Calculated properties

According to r2SCAN+rVV10, Bi₃InTa₄O₁₆ (#3) has a theoretical energy gap of 3.2 eV.
According to r2SCAN+rVV10, yttrium cobaltite (#62) has a ΔHf of -2.7 eV per atom.
At the DFT-r2SCAN level, the point defect Sᵢ in Ni₅Ge₃ (#15) shows a relaxation volume of one S interstitial of 19.1 Å^3 and a change in total magnetization of the cell upon insertion of one S atom of 0.00 μB.
At the DFT-r2SCAN level, Zr₃Fe₄Ge₄ (#71) shows a largest atom-resolved magnetic moment of 2.43 μB, a saturation magnetisation μ_0M_s of 0.00 T, an abs(P(EF)) of 0.00 % and a magnetic energy difference ΔE = E_other − EFM (lowest-energy other order) of -8 meV per magnetic atom.
At the the study of a defect (r2SCAN, along one configuration coordinate) level, N on O's site in Pb3ZrTi2O9 (Pmm2) shows a FWHM of the defect emission band at 300 K of 0.55 eV and a Huang-Rhys factor of the defect of 14.1.
According to DFT-PBEsol, Ni₄Nb₂O₉ (#60) has a shear modulus μ of 66 GPa and a modulus of elasticity in tension of 178 GPa.
According to DFT-PBEsol, PtB (R-3m) has a net spin moment of 0.0 μB/atom.
At the DFT-r2SCAN level, Sc₂Mg₂Zr (#139) shows a shear modulus μ of 36 GPa and a modulus of elasticity in tension of 89 GPa.
At the DFT-r2SCAN level, CaIrGe₂ (#71) (face: (0 0 1), rich: Ca) shows a surface formation energy of the most stable termination of the (001) facet at the upper limit of the calcium chemical potential of 0.73 J m⁻².
At the DFT-r2SCAN level, Pd₄SiSb (#62) shows a formation energy of the most stable exchange antisite pair of 0.62 eV.
According to DFT-HSE06, Ba₆Mo₃O₁₂(SO₆) (#146) has a theoretical energy gap of 4.1 eV.
According to r2SCAN+rVV10, chalcostibite copper antimony disulfide (#62) has a net spin moment of 0.0 μB/atom.
At the r2SCAN+rVV10 level, Mg7Tl5 (Cmmm) shows a net spin moment of 0.0 μB/atom.
According to r2SCAN+rVV10, Y₅Ge₂Sb₂ (#64) has an atomic volume of 26 Å3/atom.
According to DFT-r2SCAN, W₃₁Zn (#225) has a ΔHf of 0.0 eV per atom.
At the RPBE level, ScMgGa₂ (#38) (remark: −0.41 eV on another face) shows an energy of hydrogen adsorption with the revised Perdew–Burke–Ernzerhof (RPBE) functional of -0.14 eV.
At the DFT-r2SCAN level, Co₇Ni₅ (#25) shows a ΔHf of 0.0 eV per atom.
At the r2SCAN+U+rVV10 level, a (110) slab of nickel tungstate (#13) shows a surface formation energy of 1.2 J m⁻².
At the DFT-r2SCAN level, a (001) slab of Cu₃₃Ag₇ (#1) (remark: on the Cu side of (001), next to Cu) shows a H₂O dissociation barrier relative to the adsorbed molecule at the r2SCAN level of 0.86 eV, a kinetic barrier to dissociative adsorption of H₂O gas with the r2SCAN meta-GGA of 0.30 eV, a final-state energy for H₂O dissociation onto adjacent sites (r2SCAN) of -0.67 eV and a DFT-r2SCAN transition-state energy for bond cleavage in H₂O of 0.303 eV.
According to DFT-r2SCAN, Ta₂NbRe (#225) has a ΔHf of -0.3 eV per atom.
At the r2SCAN+rVV10 level, YInSe₂ (#166) shows a compression modulus of 43 GPa.
According to r2SCAN+U, scaled to measurement, CaAl2O4 (P21/m) has a Mn²⁺ emission energy (r2SCAN+U) of 1.82 eV.
According to DFT-r2SCAN, Ti₆B (#162) has a ΔHf of 0.0 eV per atom.
According to DFT-r2SCAN, the (021) surface of Ti5As3 (Pnma) has a surface formation energy of 1.5 J m⁻².